Simulation summary

crystal & space group & system & functional & remark & result \\
\hline
Mg-Pd-Ga compound MgPd$_{5}$Ga$_{2}$ & I4/mmm & neutral magnesium antisite on the gallium site (Mg$_{\mathrm{Ga}}$), 32-atom supercell & PBEsol & - & mean density of states in a window of roughly ±0.4 eV centred on E$_{F}$ 0.284 states/eV per atom \\
Y-Cu-Al compound Y$_{3}$CuAl$_{3}$ & P$\bar{1}$ & silicon replacing aluminum (Si$_{\mathrm{Al}}$) (next to 2 Al), 1-in-12 replacement & r2SCAN & - & unit cell dimension a 4.398 Å; length of lattice vector b 5.794 Å; c-axis lattice parameter 13.55 Å; doped-site bond distance d$_{avg}$, averaged over the 2 nearest neighbours 2.565 Å; ΔV/V (per-atom volumes) -1.299 % \\
LaPt4CuGa2 & R-3m & (11-20) surface, 8.5 Å film & r²SCAN+SOC & doubtful: it includes the strain energy of another functional's geometry & E$_{surf}$ 1.39 J/m² \\
rhombohedral LaNiO$_{3}$ & - & rhodium replacing nickel (Rh$_{\mathrm{Ni}}$), x_Rh = 25% & WC & - & mean density of states in a window of roughly ±0.4 eV centred on E$_{F}$ 0.516 states/eV per atom; spin polarization near E$_{F}$ -15.86 %; total spin magnetic moment of the cell 4.018 Bohr magnetons; largest local spin magnetic moment μ$_{spin}$ 1.079 Bohr magnetons \\